Calculated properties

Within HISS, a near-interfacial H_i defect in the SiO2-on-4H-SiC(1-100) structure (2.9 Å into the 4H-SiC from interface 1, bonded to 1 C + 1 Si at charge +1, bonded to 3 Si at charge -1) (remark: one site in one model; a metastable level in HSE06; the same calculation in HSE06 missed its lab check) is found to have a position of the +1/0 charge transition level relative to the valence-band maximum of 4H-SiC of 2.82 eV.